DFT results

Within DFT-PBEsol, bcc Mo symmetric tilt Σ9 (221)/[1-10] GB with Y solute (one solute atom per 0.89 nm²) (remark: only its sign in r2SCAN was checked against measurements) is found to have a Rice-Wang change in the work of separation per solute atom (negative if embrittling) (solute left where the cleavage finds it) of -0.48 eV.

Within RPBE, the Cu_Al substitutional defect at the Al$_3$Sc(111)/Ti(0001) coincidence-lattice interface (one solute atom per 0.87 nm², matched at 1:4 surface cells, rotated by 0°, Ti strained by -1.6% and -1.6%) (remark: the same calculation in r2SCAN missed its lab check; an idealized interface, with no sites tried inside the Ti; the conductor would break within itself first) is found to have a Rice-Wang change in the work of separation per solute atom (negative if embrittling) (solute on the Al3Sc fracture surface) of 0.21 eV.

Within DFT-PBEsol, interstitial fluorine (F) at the coincident interface between N-terminated wurtzite AlN(000-1) and Al$_3$Sc(111) (one solute atom per 1.16 nm², matched at 4:13 surface cells, rotated by 13.9°, AlN strained by 3.2% and 3.2%) (remark: the same calculation in r2SCAN missed its lab check; an idealized interface, with no sites tried inside the AlN; the conductor would break within itself first; the fracture surfaces are metastable) is found to have a Rice-Wang change in the work of separation per solute atom (negative if embrittling) (solute on the Al3Sc fracture surface) of -0.90 eV.

hcp Ru (20-21)[1-210] symmetric tilt grain boundary containing Mg (one solute atom per 0.72 nm²) was studied in DFT-r2SCAN (remark: only its sign was checked against measurements; the host has moments that may be an artifact), where its Rice-Wang change in the work of separation per solute atom (negative if embrittling) (solute left where the cleavage finds it) equals -0.95 eV and its change in the work of separation per area (solute left where the cleavage finds it) equals -0.21 J/m².

Re at the Σ3 (111)[1-10] symmetric tilt grain boundary in fcc Cu (one solute atom per 0.66 nm²) was studied in DFT-r2SCAN (remark: only its sign was checked against measurements), where its Rice-Wang change in the work of separation per solute atom (negative if embrittling) (solute at its most stable site on either fracture surface) equals 0.09 eV and its change in the work of separation per area (solute at its most stable site on either fracture surface) equals 0.02 J/m².

Within RPBE, bcc W Σ5 (210)[001] symmetrical tilt grain boundary with Ru impurity (one solute atom per 0.90 nm²) (remark: only its sign in r2SCAN was checked against measurements) is found to have a Rice-Wang change in the work of separation per solute atom (negative if embrittling) (solute left where the cleavage finds it) of -0.32 eV.

B substituting for Si at the coincidence interface of Si-terminated CoSi2(111) with bcc Ta(110) (one solute atom per 1.22 nm², matched at 5:8 surface cells, rotated by 24.7°, Ta strained by 0.5% and -1.5%) was studied in DFT-r2SCAN (remark: this method missed its lab check; an idealized interface, with no sites tried inside the Ta; the conductor would break within itself first), where its Rice-Wang change in the work of separation per solute atom (negative if embrittling) (solute on the CoSi2 fracture surface) equals 0.62 eV and its change in the work of separation per area (solute on the CoSi2 fracture surface) equals 0.08 J/m².

interstitial N at the metastable form of the coincidence interface of NiAl(110) with N-terminated wurtzite AlN(000-1) (one solute atom per 0.93 nm², matched at 8:11 surface cells, rotated by 12.4°, AlN strained by 3.7% and -2.7%) was studied in RPBE (remark: the same calculation in r2SCAN missed its lab check; an idealized interface, with no sites tried inside the AlN; the clean interface may be only metastable; may depend strongly on the coverage; the conductor would break within itself first; the fracture surfaces are metastable), where its Rice-Wang change in the work of separation per solute atom (negative if embrittling) (solute on the NiAl fracture surface) equals -0.42 eV.

Within DFT-r2SCAN, Pb segregant at the N-terminated Cu(111)/TiN(111) coincidence interface (one solute atom per 0.66 nm², matched at 4:3 surface cells, rotated by 30°, TiN strained by -2.4% and -2.4%) (remark: this method missed its lab check; an idealized interface, with no sites tried inside the TiN) is found to have a Rice-Wang change in the work of separation per solute atom (negative if embrittling) (solute on the TiN fracture surface) of -3.73 eV and a change in the work of separation per area (solute on the TiN fracture surface) of -0.90 J/m².

Pd at the Σ11 (113)[1-10] symmetric tilt grain boundary of fcc Ir (one solute atom per 0.86 nm²) was studied in RPBE (remark: only its sign in r2SCAN was checked against measurements), where its Rice-Wang change in the work of separation per solute atom (negative if embrittling) (solute left where the cleavage finds it) equals -0.73 eV.

Mn_Ni substitutional defect at the coincidence-site interface of NiAl(110) and Ta-terminated WC-structured TaN(0001) (one solute atom per 1.51 nm², matched at 13:20 surface cells, rotated by 16.1°, TaN strained by 1.5% and -0.6%) was studied in DFT-PBEsol (remark: the same calculation in r2SCAN missed its lab check; an idealized interface, with no sites tried inside the TaN; the conductor would break within itself first), where its Rice-Wang change in the work of separation per solute atom (negative if embrittling) (solute on the TaN fracture surface) equals 1.07 eV.

Within DFT-PBEsol, interstitial O at the Σ11 (113)[1-10] STGB in CaF2-type CoSi$_2$ (one solute atom per 0.94 nm²) (remark: not checked against measurements; it's nearly two separate defects in one place; on the faces it's nearly two separate defects; the fracture surfaces are metastable) is found to have a Rice-Wang change in the work of separation per solute atom (negative if embrittling) (solute left where the cleavage finds it) of -1.24 eV.

Within DFT-r2SCAN, Sn segregant at the Ti-terminated Rh(111)/TiN(111) coincidence interface (one solute atom per 1.00 nm², matched at 16:13 surface cells, rotated by 13.9°, TiN strained by -0.4% and -0.4%) (remark: this method missed its lab check; an idealized interface, with no sites tried inside the TiN; the conductor would break within itself first) is found to have a Rice-Wang change in the work of separation per solute atom (negative if embrittling) (solute on the Rh fracture surface) of -1.24 eV and a change in the work of separation per area (solute on the Rh fracture surface) of -0.20 J/m².

Within RPBE, C at the coincidence interface of Ru(0001) with β-Si3N4(0001) (one solute atom per 1.58 nm², matched at 25:3 surface cells, rotated by 30°, Si3N4 strained by 2.6% and 2.6%) (remark: the same calculation in r2SCAN missed its lab check; an idealized interface, with no sites tried inside the Si3N4; the fracture surfaces are metastable) is found to have a Rice-Wang change in the work of separation per solute atom (negative if embrittling) (solute on the Ru fracture surface) of -0.36 eV.

magnesium at the coincidence-lattice interface between the (111) face of Cu and the (110) face of W (one solute atom per 1.11 nm², matched at 10:8 surface cells, rotated by 5.3°, W strained by -0.3% and -2.3%) was studied in DFT-r2SCAN (remark: this method missed its lab check; an idealized interface, with no sites tried inside the W; the conductor would break within itself first), where its Rice-Wang change in the work of separation per solute atom (negative if embrittling) (solute on the W fracture surface) equals -0.45 eV and its change in the work of separation per area (solute on the W fracture surface) equals -0.07 J/m².

Within DFT-r2SCAN, Mo replacing Ti at the Si-terminated 3C-SiC(111)/C54 TiSi$_2$(001) coincidence interface (one solute atom per 0.59 nm², matched at 3:7 surface cells, rotated by 10.7°, SiC strained by 1.6% and 1%, with a the shortest axis and c the longest) (remark: this method missed its lab check; an idealized interface, with no sites tried inside the SiC) is found to have a Rice-Wang change in the work of separation per solute atom (negative if embrittling) (solute on the TiSi2 fracture surface) of 0.11 eV and a change in the work of separation per area (solute on the TiSi2 fracture surface) of 0.03 J/m².

interstitial O at the coincidence interface of tetragonal MoSi2(110) with β-Si3N4(0001) (one solute atom per 0.53 nm², matched at 3:1 surface cells, rotated by 29.9°, Si3N4 strained by 3.1% and 2.8%) was studied in RPBE (remark: the same calculation in r2SCAN missed its lab check; an idealized interface, with no sites tried inside the Si3N4; the fracture surfaces are metastable; holds only for this coverage, as the guest rebuilds the face; includes a transfer of charge that parted faces wouldn't have), where its Rice-Wang change in the work of separation per solute atom (negative if embrittling) (solute on the Si3N4 fracture surface) equals 1.19 eV.

Cu-for-Ni substitution at the NiAl(110)‖bcc-Ta(110) coincidence interface (one solute atom per 0.70 nm², matched at 2:3 surface cells, rotated by 0°, Ta strained by 0.1% and 0.1%) was studied in DFT-PBEsol (remark: the same calculation in r2SCAN missed its lab check; an idealized interface, with no sites tried inside the Ta; the conductor would break within itself first), where its Rice-Wang change in the work of separation per solute atom (negative if embrittling) (solute on the NiAl fracture surface) equals -0.28 eV.

Within RPBE, bcc Ta Σ5 (310)[001] symmetrical tilt grain boundary with Cu impurity (one solute atom per 1.04 nm²) (remark: only its sign in r2SCAN was checked against measurements; the cut leaves faces that lie above the crystal's plain ones) is found to have a Rice-Wang change in the work of separation per solute atom (negative if embrittling) (solute at its most stable site on either fracture surface) of -0.56 eV.

Within DFT-PBEsol, N at the Σ5 (210)[001] symmetric tilt grain boundary in fcc Au (one solute atom per 0.76 nm²) (remark: only its sign in r2SCAN was checked against measurements) is found to have a Rice-Wang change in the work of separation per solute atom (negative if embrittling) (solute left where the cleavage finds it) of -0.82 eV.

silver at the coincidence-lattice interface of molybdenum (110) with the tantalum-terminated (0001) face of WC-type TaN (one solute atom per 1.05 nm², matched at 15:14 surface cells, rotated by 0.4°, TaN strained by 1.4% and -0.7%) was studied in RPBE (remark: the same calculation in r2SCAN missed its lab check; an idealized interface, with no sites tried inside the TaN), where its Rice-Wang change in the work of separation per solute atom (negative if embrittling) (solute on the Mo fracture surface) equals -1.62 eV.

Within RPBE, Ga at the coincidence interface of Cu(111) with Si-terminated 3C-SiC(111) (one solute atom per 0.72 nm², matched at 13:9 surface cells, rotated by 13.9°, SiC strained by -1.4% and -1.4%) (remark: the same calculation in r2SCAN missed its lab check; an idealized interface, with no sites tried inside the SiC; the conductor would break within itself first; includes a transfer of charge that parted faces wouldn't have) is found to have a Rice-Wang change in the work of separation per solute atom (negative if embrittling) (solute on the SiC fracture surface) of -1.21 eV.

Within DFT-r2SCAN, Ta solute atom in the Σ9 (221)/[1-10] symmetric tilt GB of face-centred cubic Rh (one solute atom per 0.87 nm²) (remark: only its sign was checked against measurements; the host has moments that may be an artifact) is found to have a Rice-Wang change in the work of separation per solute atom (negative if embrittling) (solute at its most stable site on either fracture surface) of -0.22 eV and a change in the work of separation per area (solute at its most stable site on either fracture surface) of -0.04 J/m².

Within RPBE, Ti substituting for Mo at the coincidence interface of tetragonal MoSi2(110) with N-terminated TiN(111) (one solute atom per 0.71 nm², matched at 4:9 surface cells, rotated by 0.1°, TiN strained by 0.9% and 0.6%) (remark: the same calculation in r2SCAN missed its lab check; an idealized interface, with no sites tried inside the TiN; a lower, rearranged form isn't counted; the fracture surfaces are metastable) is found to have a Rice-Wang change in the work of separation per solute atom (negative if embrittling) (solute on the MoSi2 fracture surface) of 0.82 eV.